Calculated properties

1. a-In–Ga–Zn–O with cation ratio In:Ga:Zn = 1:3:6, Ga atom (bonded to 4 O; 2.44 Å from the defect) at interstitial H (charge -1; as a hydroxyl; nearest metals Ga at 2.4 Å, Zn at 2.5 Å, Zn at 2.6 Å, Zn at 2.7 Å and Ga at 2.9 Å): LAK on r²SCAN geometries (remark: such values missed their lab check; a learned potential made the glass; metals trap two of the electrons, and in HSE06 such forms are almost never as stable as charge +1; includes a lasting rearrangement of the glass) quadrupole interaction constant C_Q of the ⁷¹Ga nucleus 30.7 MHz